First-principles data

Ba2Sc2(B2O5)(BO3)2 [C2/c, No. 15] was studied in HSE06, where its calculated electronic band gap equals 5.3 eV.

Y12Cu5Sn [Immm, No. 71] was studied in r2SCAN, where its total magnetic moment per atom equals 0.0 Bohr magnetons per atom.

Hf2Mn3Ga [R-3m, No. 166] was studied in r2SCAN, where its total magnetic moment per atom equals 0.0 Bohr magnetons per atom.

Ca2MoO5 [C2, No. 5] was studied in GW (G0W0 from r²SCAN), where its calculated electronic band gap equals 5.2 eV.